- Y4O4BrCl3 in I4mm: DFT (PBE) (remark: doubtful: the cell and its end members may not have kept one structure) energy of mixing ΔE_mix (reference states: YOCl and YOBr, both in space group P4/nmm) 2.917 meV per atom